Simulation summary

Formula & Symmetry & Case & Method & Result \\
\hline
Ca2MgZnN & #123 & - & r2SCAN & E_f -0.5 eV per atom \\
Ba3Fe2O5 & Immm & - & PBEsol & magnetization M 0.6 μB per atom \\
phenacite-type Ge3N4 & - & +3.6% shear strain between [1-100] and [11-20] & MS0 & electron effective mass 0.24 m₀ \\
Zr3MoCo2Cu2 & #99 & on the lattice of Ti3MoCo2Cu2 & r2SCAN & calculated energy gap 0.0 eV \\